| compound | space group | theory | electronic DOS in a window of about ±0.4 eV centered on the Fermi energy [states/eV per atom] |
|---|---|---|---|
| Nb$_2$Fe | I4/mcm, no. 140 | r2SCAN | 1.096 |